{"formula": "C_i near the a-HfO2/a-InGaZn4O7 interface", "case": "a-InGaZn4O7, 1.7 Å from interface 2, bonding 3 O (charge +4) / 2 O + 1 Zn (charge +2)", "xc": "HSE06", "remark": "one site in one model", "total spin magnetic moment (q = +4) [μ_B]": 0.00, "shortest interatomic distance from the C atom to a bonded neighbour, O, charge state +4 [angstrom]": 1.263, "IAO partial charge on C (charge state +4) [e]": 0.74}
{"formula": "the reaction Ru(acac)2(CO)2* → Ru(acac)(CO)2* + acac* on Ru(0001) precovered with 5.0 O per nm²", "case": "1.59 nm² cell, acac: acetylacetonate", "xc": "harmonic transition-state theory on RPBE//rev-vdW-DF2", "remark": "a lower path may have been missed; any barrier to entering the layer is left out; DFT didn't follow the whole path; may be too fast, as any rise to the separated fragments isn't counted", "log₁₀ of the reaction probability per gas-surface collision at 300 °C, without blocking by the layer": -21.9}
{"formula": "BP (space group F-43m) doped with Sn to 2.7×10²¹ cm⁻³ (6.25% substitution of B)", "case": "periodically doped with neutral impurities, r2SCAN cell parameters from before doping, excluding SOC", "xc": "r2SCAN", "remark": "the same calculation in HSE06 missed its lab check", "calculated dopant-induced band-gap change ΔE_g between host-derived band edges [eV]": -0.286}
{"formula": "titanium carbide", "sg": "Fm-3m, #225", "case": "N_{i} migration, in its equilibrium configuration N kicks out a host C atom and occupies its site", "xc": "r2SCAN+rVV10 on rescaled r2SCAN geometries", "remark": "not checked against measurements; the lowest interstitial has a host atom off its site, which may take a high barrier to reach; in the undisturbed crystal it would dissolve less, bind to vacancies much more strongly and perhaps move faster", "migration barrier for 3D diffusion without ZPE correction [eV]": 3.04, "3D diffusion barrier with r2SCAN zero-point correction [eV]": 3.03}
{"formula": "H-terminated Ge(110) (one H per surface Ge atom)", "case": "etch step (*Ge)(*GeH)Ge(OH)2 + HF(g) → (*Ge)GeF(OH)2 + *GeH2 (HF breaking the Ge-Ge chain bond; once the site has reacted with 1 H2O), 1.36 nm² supercell", "xc": "transition-state theory on HSE06-D3(BJ)//r2SCAN+rVV10 with a ωB97M-V cluster correction", "remark": "r2SCAN+rVV10 missed its lab check on barriers; a higher saddle may lie on the way", "log10 of the reaction rate per free site in s⁻¹ from the gas phase at 1 Torr and 25 °C": -19.2, "log10 of the reaction rate per free site in s⁻¹ from the gas phase at 1 Torr and 250 °C": -9.8, "log10 of the reaction rate per free site in s⁻¹ from the gas phase at 1 Torr and 600 °C": -4.7, "log₁₀[k(25 °C)/s⁻¹] for reaction from the adsorbed complex": -18.0, "log₁₀[k(250 °C)/s⁻¹] for reaction from the adsorbed complex": -4.9, "log₁₀[k(600 °C)/s⁻¹] for reaction from the adsorbed complex": 2.2}
{"formula": "c-boron nitride", "case": "O substituting for N adjacent to C substituting for B, charge state 0, C_3v symmetry", "xc": "HSE06 at r2SCAN's lattice", "mean C–N distance over 3 neighbors of the defect C atom in a 96-site cell with one k-point [angstrom]": 1.464, "mean O–B distance over 3 neighbors of the defect O atom in a 96-site cell with one k-point [angstrom]": 1.519}
{"formula": "reaction Al(CH3CH(CH2)CH3)3Cl* → Al(CH3CH(CH2)CH3)3* + Cl* on Al/Cu-terminated θ-CuAl2(101)", "xc": "RPBE//rev-vdW-DF2", "remark": "this method puts whole depositions too far uphill", "reaction energy for separately adsorbed reactants and products [eV]": 0.01}
{"formula": "the reaction Al(CH3)2Cl* → Al(CH3)2* + Cl* on Al/Ni-terminated NiAl(110) precovered with 3.0 Me-amd per nm²", "case": "1.64 nm² cell, Me-amd: N,N'-dimethylacetamidinate", "xc": "rev-vdW-DF2", "remark": "this method missed its lab check on clean surfaces' barriers", "reaction barrier measured from the adsorbed reactant [eV]": 0.99, "E_a,app (from the gas-phase reactant) [eV]": 0.52}
{"formula": "free-standing Hf0.5Zr0.5O2 slab (parent phase: monoclinic P21/c, orientation: (011), cation layers: 8)", "case": "alternating Hf/Zr planes, 1 extra O in peroxide form per face per 38 Å² cell", "xc": "r2SCAN+rVV10", "remark": "not checked against measurements; the k-mesh can miss a band edge", "bulk-referenced EA on the higher-vacuum-level side of the slab [eV]": 3.35, "bulk-based EA of the surface with the lower E_vac [eV]": 3.21}
{"formula": "non-crystalline Si3N4 with surface concentrations [NH2] = 4.3 nm⁻² and [NH] = 4.3 nm⁻²", "case": "etch step (*N)SiF3 + H2O(g) → *NH + SiF3(OH)(g) (H2O breaking the last Si-N back bond; once the site has reacted with 2 HF), reacting Si initially has nearest neighbors F at 1.58, 1.58 and 1.58 Å and N at 1.67 Å and loses its bond to the one at 1.67 Å, 1.16 nm² cell", "xc": "HSE06-D3(BJ)//r2SCAN+rVV10", "remark": "not checked against measurements; its edge-sharing tetrahedra may be unusually reactive; one patch of a glass that a learned potential made; one site of one small amorphous model; the surface is metastable, as it has a lower form", "relative energy of the separated products (separated reactants = 0) [eV]": 0.34, "reaction energy ΔE_r (free reactants to adsorbed products, desorption excluded) [eV]": -0.68, "E_des of the gaseous product [eV]": 1.03}
{"formula": "amorphous In-Ga mixed oxide with a molar In-to-Ga ratio of 1:2", "case": "In atom (bonded to 6 O at 2.08 to 2.25 Å), undefected host, quenched structure no. 7", "xc": "HSE06 on r2SCAN geometries", "remark": "such values missed their lab check, which had only other elements; a learned potential made the glass; the sign means little, as η is near 1", "¹¹⁵In NQCC (C_Q) [MHz]": -244}
{"formula": "amorphous Ga-Zn mixed oxide with a molar Ga-to-Zn ratio of 5:1", "case": "Ga atom (bonded to 5 O; 3.85 Å from the defect) at an O vacancy (charge +2; the missing O was bonded to 3 Ga; nearest metals Ga at 2.3 Å, Ga at 2.3 Å, Ga at 2.9 Å, Ga at 3.0 Å and Zn at 3.3 Å)", "xc": "r2SCAN", "remark": "such values missed their lab check; a learned potential made the glass; includes a lasting rearrangement of the glass; the sign means little, as η is near 1", "⁷¹Ga C_Q [MHz]": 7.3, "asymmetry parameter of the nuclear quadrupole interaction": 0.99}